Computed values

Mg3P2 (Ia-3) (at 600 K) was studied in DFT (r2SCAN), where its four-phonon share of heat-carrying phonon scattering in per cent equals 7 and its percentage of κ_lat carried by phonon coherences equals 18.
Sr2CoNbO6 (Fm-3m) (at 600 K) was studied in r²SCAN+U, where its four-phonon share of heat-carrying phonon scattering in per cent equals 26 and its percentage of κ_lat carried by phonon coherences equals 18.
Within r²SCAN+U, Fe(SO4)F (C2/c) (at 300 K) is found to have a four-phonon share of heat-carrying phonon scattering in per cent of 8 and a percentage of κ_lat carried by phonon coherences of 7.
GeOSe (No. 14) (at 300 K) was studied in r²SCAN+rVV10, where its four-phonon share of heat-carrying phonon scattering in per cent equals 16 and its percentage of κ_lat carried by phonon coherences equals 6.
Within DFT (r2SCAN), AgHfO(PO₄) (No. 15) (at 300 K) is found to have a four-phonon share of heat-carrying phonon scattering in per cent of 19.
Within DFT (r2SCAN), Ca₃Co(CN)₃ (No. 176) (at 300 K) is found to have a four-phonon share of heat-carrying phonon scattering in per cent of 8 and a percentage of κ_lat carried by phonon coherences of 13.
Co(VO)₂(PO₄)₂·4H₂O (No. 2) (at 300 K) was studied in r²SCAN+U, where its four-phonon share of heat-carrying phonon scattering in per cent equals 13 and its percentage of κ_lat carried by phonon coherences equals 13.
SrZr₄(AsO₄)₆ (No. 148) (at 300 K) was studied in DFT (r2SCAN), where its four-phonon share of heat-carrying phonon scattering in per cent equals 18 and its percentage of κ_lat carried by phonon coherences equals 52.